Computed values

WTi2ReS8 [P-6m2] (+1.6% biaxial strain parallel to (0001)) was studied in PBE+D3(BJ), where its atomic volume equals 18 Å³/atom.